Simulation summary

formula	system	functional	conduction band minimum below the vacuum level [eV]
AlN	slab model of the (110) surface, film thickness ~11 Å	GGA-PBEsol	3.06